First-principles data

| Crystal | System | Method | Remark | Initial-state O 1s binding energy relative to the average for oxygen in the defect-free film [eV] | O 1s BE shift (initial state only, same atom, defective minus pristine) [eV] |
|---|---|---|---|---|---|
| amorphous InGaZnO4 | O atom (bonded to 1 In and 3 Zn; 3.12 Å from the defect) at an O vacancy (charge +2; the missing O was bonded to 1 Ga and 3 Zn; nearest metals Zn at 2.1 Å, Zn at 2.6 Å, Zn at 2.7 Å, Ga at 2.9 Å and In at 3.5 Å) | r2SCAN | not checked against measurements; a learned potential made the glass; without the cell's charged background, about 0.2 eV higher per unit of positive charge; with the core hole its sign may differ | 0.33 | 0.25 |